Crystal & Symmetry & Theory & Density [g/cm³] & Energy above competing phases [meV/atom] & Cohesive energy [eV/atom] \\
\hline
Si39C41 & P-42m & r²SCAN & 3.23 & 41 & 6.43 \\
ordered Ba0.75Sr0.25Ag2SiS4 & F222 & r²SCAN+rVV10 & 4.61 & 0 & 4.25 \\